With DFT-HSE06, we obtain for AgAuCs₄Cu₂ in Pmm2 (remark: doubtful: it relaxed to a cell whose proportions differ from the given one's by over 8%) a calculated band gap of 0.00 eV.
Calculations on ordered HgSe₀.₅Te₀.₅ in P3m1 (+2.25% uniaxial strain along [1-100], other dimensions held) with DFT-r2SCAN yield an avg. NN distance rNN of 2.753 Å, a shortest bond length from Se to its first coordination sphere of 2.691 Å and a distance from selenium to the furthest atom in its first coordination sphere of 2.767 Å.
With DFT-HSE06, we obtain for GeMg₃O in Imma an E_f of -1.12 eV per atom.
With DFT-PBEsol, we obtain for Pd₂Ta₃ in I4/mmm (+1% biaxial strain in the (001) plane) a calculated band gap of 0.00 eV.
With SCAN+rVV10, we obtain for LiNOTi in Pmmn (remark: doubtful: the cell isn't fully relaxed) an E_f of -2.37 eV per atom.
Calculations on Li₅NbO₅ in C2/m with vdW-DF2 yield an E_f of -2.65 eV per atom.
Calculations on GaIrZn in P6̄2m with r²SCAN-L yield an electronic DOS in a window of about ±0.2 eV centered on the Fermi energy of 0.379 states/eV per atom.
With HISS, we obtain for As₄Bi₃O₁₆Sc in P2 an electron effective mass m* of 1.13 m₀.
Calculations on CaMgAu2Al in I-4m2 with BEEF-vdW (remark: without LO-TO splitting) yield a maximum zone-center phonon frequency (no LO-TO splitting) of 286 cm-1.
With HSE12s, we obtain for Mg2CdHg4S7 in R3m a calculated band gap of 1.19 eV.
With DFT-r2SCAN, we obtain for ordered Mg₀.₆Zn₀.₄S₀.₆Se₀.₄ in R3m (at 3 GPa) (remark: without LO-TO splitting) a maximum zone-center phonon frequency (no LO-TO splitting) of 408 cm-1.
Calculations on Nb₄Ta₃ in I4/mmm (+1.5% biaxial strain in the (110) plane) with DFT-r2SCAN (remark: without LO-TO splitting) yield a maximum zone-center phonon frequency (no LO-TO splitting) of 200 cm-1.